First-principles data

The neutral O_i defect in Ta5WMo6 in Immm (supercell size: 24 atoms) was studied in HSE, where its density of states within about 0.4 eV of the Fermi level equals 0.432 states/eV per atom.
The neutral Sc_i defect in Sc2Ni5Cu5 in Pmmm (supercell size: 24 atoms) was studied in HSE, where its density of states within about 0.4 eV of the Fermi level equals 0.389 states/eV per atom.
Ba4Pd4LiAg3Zn4 in R3m was studied in r2SCAN+D3(BJ)-ATM, where its density of states within about 0.4 eV of the Fermi level equals 0.402 states/eV per atom and its energy of mixing from BaPdAgZn and BaPdLiZn in the R3m structure equals -6.263 meV/atom.
The In_Sc defect (6-fold site) in Sc7Cl12 in R-3 (substitution level 1/14) was studied in BLYP, where its density of states within about 0.4 eV of the Fermi level equals 0.718 states/eV per atom.
Within GGA-PBEsol, the Zn_In defect (site 1 of 2) in Pd12In3Sn in P4/mmm (substitution level 1/6) is found to have a density of states within about 0.4 eV of the Fermi level of 0.741 states/eV per atom.
Within r²SCAN, Pb substituting for Mg in Ba4Mg3 in Cmmm (1 in 12) is found to have a density of states within about 0.4 eV of the Fermi level of 1.251 states/eV per atom.
Within r²SCAN, the neutral V_Fe defect in MoFeRhNi in I-4m2 (supercell size: 36 atoms) is found to have a density of states within about 0.4 eV of the Fermi level of 0.687 states/eV per atom, a spin polarisation near the Fermi level of -22.75 %, a net spin moment of the cell of 20.96 μB and a largest spin moment on one atom of 2.911 μB.
Ca6LaTe8 in I4/mmm was studied in HSE, where its density of states within about 0.4 eV of the Fermi level equals 0.348 states/eV per atom.
Within r²SCAN, the neutral Au_Bi defect in AuBi2Te in R-3m (supercell size: 28 atoms) is found to have a density of states within about 0.4 eV of the Fermi level of 0.493 states/eV per atom.
Pb substituting for In in MoPd6In in P4/mmm (1 in 4) was studied in r²SCAN, where its density of states within about 0.4 eV of the Fermi level equals 0.548 states/eV per atom, its spin polarisation near the Fermi level equals 40.19 %, its net spin moment of the cell equals 5.074 μB and its largest spin moment on one atom equals 1.092 μB.
Within GGA-PBEsol, a neutral Pd vacancy (site 2 of 3) in Mn2Pd5Sb in Pbam (32-atom cell) is found to have a density of states within about 0.4 eV of the Fermi level of 0.437 states/eV per atom, a spin polarisation near the Fermi level of 1.33 %, a net spin moment of the cell of 0.109 μB and a largest spin moment on one atom of 4.149 μB.
TiCoAl5 in P4/mmm was studied in HSE, where its density of states within about 0.4 eV of the Fermi level equals 0.283 states/eV per atom.
The Hf_Y defect in YPtSi in Pnma (substitution level 1/8) was studied in optB88-vdW, where its density of states within about 0.4 eV of the Fermi level equals 0.394 states/eV per atom.
The neutral V_Nb defect (site 3 of 6) in Nb14WPt in Cmmm (supercell size: 32 atoms) was studied in r²SCAN, where its density of states within about 0.4 eV of the Fermi level equals 1.001 states/eV per atom.
SrYPb6 in Fm-3m was studied in LAK (remark: doubtful), where its density of states within about 0.4 eV of the Fermi level equals 0.414 states/eV per atom.
A neutral Cu vacancy (9-fold site) in AgCu2Al in P4mm (32-atom cell) was studied in HSE, where its density of states within about 0.4 eV of the Fermi level equals 0.223 states/eV per atom.
Within HSE, As substituting for Te (site 1 of 4) in TaMoSe2Te2 in P3m1 (1 in 12) is found to have a density of states within about 0.4 eV of the Fermi level of 0.299 states/eV per atom and a spin polarisation near the Fermi level of -23.60 %.
Ta2Nb2TiC5 in R3m was studied in r2SCAN+SOC, where its density of states within about 0.4 eV of the Fermi level equals 0.317 states/eV per atom.
TcBr3 in Pmmn was studied in optB88-vdW, where its density of states within about 0.4 eV of the Fermi level equals 0.955 states/eV per atom.
Within r²SCAN, Ba3Fe2InO9 in P-3m1 is found to have a density of states within about 0.4 eV of the Fermi level of 0.153 states/eV per atom and a largest spin moment on one atom of 3.026 μB.
The As_Si defect (site 3 of 5) in NbW4Si10 in I4/mmm (with 5% arsenic) was studied in GGA-PBEsol, where its density of states within about 0.4 eV of the Fermi level equals 0.203 states/eV per atom.
The neutral Va_Se defect (next to 1 Mo and 2 V) in Mo3VS6Se2 in Pm (supercell size: 24 atoms) was studied in rVV10 (remark: doubtful: the average over energy may be far from the value at the Fermi level itself, and can even change the other way), where its density of states within about 0.4 eV of the Fermi level equals 0.255 states/eV per atom.
Within HSE, the Ir_Rh defect (next to 1 Mn, 5 Rh and 8 Ti) in Ti4MnRh3 in P4/mmm (substitution level 1/12) (remark: doubtful: the cells may differ in a second way, such as a distortion that only some of them made, so their differences needn't come from the stated change) is found to have a density of states within about 0.4 eV of the Fermi level of 0.365 states/eV per atom.
Within mBEEF, the Rh_Ti defect (8-fold site) in hexagonal Ti5Si3 (substitution level 1/20) is found to have a density of states within about 0.4 eV of the Fermi level of 0.678 states/eV per atom.